Crystal & Symmetry & Case & Functional & Result \\
\hline
zinc-blende GeSi & F-43m & Pb on Ge's site & DD-RSH-CAM & nearest-neighbour Pb–Si distance, charge state 0 2.55 Å; Pb off-site displacement, q = 0 0.03 Å \\
4H-SiC & P6$_{3}$mc, hexagonal & C-site Pb (Pb$_\text{C}$), on the 2b site with 4 Si neighbours at a mean 1.88 Å & r2SCAN & nearest-neighbour Pb–Si distance, charge state +1 2.32 Å; Pb off-site displacement, q = +1 0.05 Å; nearest-neighbour Pb–Si distance, charge state 0 2.31 Å; Pb off-site displacement, q = 0 0.02 Å \\